First-principles data

Mg2YPd [Cmcm], Cu substituting for Pd, 1 in 6
functional: PBEsol
energy of substitution: 1.40 eV

CuNaKAs [P21/m, No. 11], substitutional Cd on the Cu site, 1 in 8
functional: PBEsol
energy of substitution: 0.55 eV

PbThI6 [P-31c, No. 163], substitutional S on the I site, 1 in 24
functional: r2SCAN+rVV10+SOC
remark: doubtful: it includes the strain energy of another functional's geometry
energy of substitution: 1.74 eV

Tl3BS3 [P21/m, No. 11], substitutional Al on the B site, 1 in 4
functional: r2SCAN+rVV10
energy of substitution: -0.86 eV

ilmenite CdSnO3 [R-3], As substituting for O, 1 in 24
functional: PBEsol
energy of substitution: 5.34 eV

Ni2TiTe3 [P21/m, No. 11], substitutional Hf on the Ti site, 1 in 4
functional: r2SCAN+rVV10+SOC
remark: doubtful: it includes the strain energy of another functional's geometry
energy of substitution: -0.16 eV

Bi2Na2KRb3 [P3m1, No. 156], substitutional Sn on the Bi site (site 1 of 2), 1 in 8
functional: SevenNet-l3i5 (machine-learned potential)
energy of substitution: 1.18 eV

AgScBaS2Se [Cmcm, No. 63], substitutional Cd on the Ag site, 1 in 6
functional: vdW-DF2
remark: doubtful: it includes the strain energy of another functional's geometry
energy of substitution: 0.55 eV

Sr2TeH2 [I4/mmm, No. 139], substitutional Se on the Te site, 1 in 9
functional: PBEsol
energy of substitution: -0.31 eV

Y5Hf3As8 [R-3m], Ge substituting for As (next to 3 Hf and 3 Y), 1 in 16
functional: TM
remark: doubtful: it includes the strain energy of another functional's geometry
energy of substitution: 0.95 eV

RhIr3La2Si4 [C222, No. 21], substitutional In on the Si site (next to 4 Ir and 1 Si), 1 in 12
functional: r2SCAN+D3(BJ)
energy of substitution: 1.85 eV

MgRuIrGe [F-43m], Sn substituting for Mg, 1 in 8
functional: MACE-MPA-0 (machine-learned potential)
energy of substitution: 0.79 eV

Ag2MgGeS4 [Pmn21, No. 31], substitutional Sn on the Ge site, 1 in 4
functional: HSE06
energy of substitution: -0.02 eV

ZrTl2Br6 [R-3, No. 148], substitutional In on the Tl site, 1 in 8
functional: optB86b-vdW
remark: doubtful: it includes the strain energy of another functional's geometry
energy of substitution: 0.32 eV

ZnCd4Se2Te3 [C2, No. 5], substitutional Sb on the Te site (site 3 of 3), 1 in 9
functional: PET-OMat-S+D3(BJ) (machine-learned potential)
energy of substitution: 1.45 eV

NiYB4 [I4/mmm, No. 139], substitutional C on the B site (3-fold site), 1 in 16
functional: r²SCAN
energy of substitution: 0.86 eV

alpha-SrSiO3 [C2/c], Na substituting for Sr (site 2 of 2), 1 in 6
functional: SevenNet-0+D3(BJ) (machine-learned potential)
energy of substitution: 4.92 eV

Bi2Ag2O2SSe [P4mm, No. 99], substitutional P on the Se site, 1 in 4
functional: PET-OMat-S (machine-learned potential)
remark: doubtful: it includes the strain energy of another functional's geometry
energy of substitution: 1.53 eV

CoTa2 [I4/mcm, No. 140], substitutional Hf on the Ta site, 1 in 16
functional: rev-vdW-DF2
remark: doubtful: it includes the strain energy of another functional's geometry
energy of substitution: -0.02 eV

ordered Cd0.4Zn0.6O [Imm2, No. 44], substitutional La on the Cd site, 1 in 6
functional: HSE06
remark: doubtful: it includes the strain energy of another functional's geometry
energy of substitution: -4.37 eV

VMoW2S8 [Imm2, No. 44], substitutional P on the S site (site 3 of 4), 1 in 16
functional: MACE-MPA-0 (machine-learned potential)
remark: doubtful: it includes the strain energy of another functional's geometry
energy of substitution: 1.42 eV

pyrite-type PdSe2, substitutional Ti on the Pd site, 1 in 8
functional: PBEsol
energy of substitution: -1.62 eV

alpha-As2Te3, substitutional Au on the As site (6-fold site), 1 in 12
functional: MS1
remark: doubtful: it includes the strain energy of another functional's geometry
energy of substitution: 0.42 eV

Al9Pd2Ba [P6/mmm, No. 191], substitutional Pt on the Pd site, 1 in 4
functional: HSE06
remark: doubtful: it includes the strain energy of another functional's geometry
energy of substitution: -0.72 eV

Al3CoRu2 [P-3m1, No. 164], substitutional Ag on the Ru site, 1 in 12
functional: MACE-MPA-0 (machine-learned potential)
energy of substitution: 1.11 eV

φ-Al10Mn3, substitutional Zn on the Mn site, 1 in 6
functional: PET-OMat-S (machine-learned potential)
energy of substitution: 1.31 eV

MnTi4Se8 [R-3m, No. 166], substitutional Pb on the Ti site (site 2 of 2), 1 in 16
functional: mBEEF
remark: doubtful: it includes the strain energy of another functional's geometry
energy of substitution: 2.94 eV

L12 Ni3Fe [Pm-3m], Pt substituting for Ni, 1 in 24
functional: PBEsol
energy of substitution: -0.15 eV

Mg2Ni3In3 [P63/mcm], Ge substituting for In, 1 in 12
functional: BLYP
remark: doubtful: it includes the strain energy of another functional's geometry
energy of substitution: -0.13 eV

AgRh4Sr2Sb3 [P-4m2, No. 115], substitutional Au on the Rh site (site 1 of 3), 1 in 16
functional: optB88-vdW
remark: doubtful: it includes the strain energy of another functional's geometry
energy of substitution: 0.42 eV

In2Ga3As4Sb [F222], Mg substituting for In, 1 in 6
functional: PET-OMAD-S (machine-learned potential)
energy of substitution: -0.31 eV

CuBa2O3 [Immm, No. 71], substitutional Zn on the Cu site, 1 in 5
functional: AM05
remark: doubtful: it includes the strain energy of another functional's geometry
energy of substitution: -0.89 eV